- TaNiTe2 (Pmna): DFT-PBEsol DOS within ~0.4 eV of E<sub>F</sub> 0.459 states/eV per atom
- HfMn2P2 (I4/mmm), (100) surface, 3.8 Å film: r2SCAN+rVV10 (remark: doubtful: it includes the strain energy of another functional's geometry) specific surface energy 1.36 J/m^2
- rhombohedral ZnGeH<sub>6</sub> (R-3, rhombohedral), Sb replacing Zn, 1-in-4 replacement: HSE12s DOS within ~0.4 eV of E<sub>F</sub> 0.085 states/eV per atom
- trigonal Co<sub>2</sub>N (P-31m, trigonal): WC theoretical E<sub>g</sub> 0.00 eV
- cubic ordered Ba<sub>0.75</sub>Sr<sub>0.25</sub>Po (Pm-3m, cubic): PBEsol+D3 bulk elastic modulus 34 GPa
- trigonal HfNb<sub>3</sub>V<sub>2</sub>N<sub>6</sub> (P3m1, trigonal), neutral N-site vacancy (site 1 of 6), vs. pure elements, 48 atoms/cell: DFT-PBEsol formation enthalpy 2.46 eV
- Mg3MnO4 (Cmmm), Al substituting for Mn, 1 in 8: N12 (remark: doubtful: the moment doesn't fit the electron count, so bands are partly filled on this k-mesh) theoretical largest E<sub>g</sub> near the Fermi energy 1.410 eV, theoretical highest occupied to lowest unoccupied eigenvalue gap 0.000 eV
- monoclinic InSeO₃F(010) surface (P2₁/m), 10.2 Å thick: DFT (LDA) (remark: doubtful: it includes the strain energy of another functional's geometry) specific surface energy 0.46 J/m^2